{"compound": "Ge dangling bond with two Ge and one Si back-bond near the SiO2/Si0.25Ge0.75(001) interface, the Si0.25Ge0.75 relaxed", "system": "0.5 Å into the Si0.25Ge0.75 from interface 2, total charge 0, reaction: Ge-H + H2O → Ge-OH + H2", "method": "DFT-r2SCAN", "remark": "one path at one site in one model; not checked against measurements", "E_IS − [E(neutral passivated site) + E(H2O, gas)] [eV]": -0.29, "ΔE_TS relative to a lone neutral passivated DB and H2O gas [eV]": 1.79}
{"compound": "a Si dangling bond (backed by two N and one O) near the interface of Si4O5N2 on Si(001)", "system": "1.9 Å into the amorphous Si4O5N2 from interface 1, total charge 0, reaction: Si-Cl + H2O → Si-OH + HCl", "method": "RPBE", "remark": "one path at one site in one model; not checked against measurements", "E_IS − [E(neutral passivated site) + E(H2O, gas)] [eV]": 0.19, "final-state energy E_FS measured from the neutral passivated site and gas-phase H2O at infinite separation [eV]": -0.01}
{"compound": "N3≡Ga• dangling bond near the SiO2/GaN polar-face interfaces", "system": "0.7 Å into the GaN from interface 1, the Ga face, (0001), of GaN against SiO2, total charge 0, reaction: among the atoms of Ga-H + H2O, a step that breaks Ga-H and O-H and forms Ga-O, Ga-H and H-H", "method": "RPBE", "remark": "one path at one site in one model; not checked against measurements", "E_IS − [E(neutral passivated site) + E(H2O, gas)] [eV]": -0.71, "final-state energy E_FS measured from the neutral passivated site and gas-phase H2O at infinite separation [eV]": 0.20}
{"compound": "a Si dangling bond (backed by three Si) near the interface of HfO2 on Si(001)", "system": "0.6 Å into the Si from interface 1, the upper (001) face of Si against HfO2, total charge 0, reaction: Si-F + H2O → Si-OH + HF", "method": "DFT-r2SCAN", "remark": "one path at one site in one model; the bonds that change differ from those named; an end point may not be fully relaxed; not checked against measurements", "E_IS − [E(neutral passivated site) + E(H2O, gas)] [eV]": -0.21, "ΔE_TS relative to a lone neutral passivated DB and H2O gas [eV]": 0.71}
{"compound": "a Si dangling bond (backed by three Si) near the interface of Al2O3 on Si(001)", "system": "0.5 Å into the Si from interface 2, the lower (001) face of Si against Al2O3, total charge 0, reaction: among the atoms of Si-Cl + H2O, a step that breaks Si-Cl, Al-O and O-H and forms Si-O, Al-Cl and O-H", "method": "DFT-r2SCAN", "remark": "one path at one site in one model; not checked against measurements", "E_IS − [E(neutral passivated site) + E(H2O, gas)] [eV]": 0.14}